Calculated properties

Compound & Space group & System & Method & Work function [eV] \\
\hline
tetragonal CaLa$_{2}$Zn(110) surface & P4mm, #99 & t$_{film}$ = 10.3 Å & DFT-r2SCAN & 2.80 \\